First-principles data

With r²SCAN, for the best-conducting or the mean polarisation, we obtain for Ca₂PdIn intermetallic (space group #225) a lowest plasmon excitation energy (polarization-averaged or polarized along the best-conducting direction) of 10.45 eV.
With r²SCAN, we obtain for SrMgSi (strontium magnesium silicide) (space group #62) (gap: HSE06, wavelength: 589, thickness: 500) a calculated Kane energy at the minimum direct band gap of 0.00 eV.
Calculations on Hf₃HgB₄ (hafnium mercury boride) (space group #47) with r²SCAN yield a heat of formation of -0.79 eV per atom.
With r²SCAN, we obtain for Ru₂ZnB (ruthenium zinc boride) (space group #38) a total magnetic moment per atom of 0.00 Bohr magnetons per atom.
Calculations on ZrCl₃ (zirconium trichloride) (space group #193) with GGA-PBE yield a total magnetic moment per atom of 0.03 Bohr magnetons per atom.
With r²SCAN+rVV10, we obtain for Li2GaAlO4 (space group P21) a heat of formation of -2.62 eV per atom.
Calculations on Sc2WO6 (space group Pnma) with r²SCAN yield a calculated lowest direct bandgap of 3.37 eV.
Calculations on LaCo5P3 (space group Cmcm) with r²SCAN yield a calculated E_gap of 0.00 eV.